## zinc-blende gallium arsenide, chromium dopant on a gallium site (Cr_{Ga}), charge 0, spin 3/2, about C3v symmetry, nucleus: As with 4 Ga at 2.45 Å, 6.14 Å from the atom with the most spin, mean of 3 alike
PBEsol on HSE06 geometries results
remark: the isotropic part lacks core polarization; in a test radical the isotropic part was over 25% off the all-electron value
A_iso(⁷⁵As): 12.7 MHz
⁷⁵As anisotropic hyperfine constant b (A∥ = a + 2b): 0.39 MHz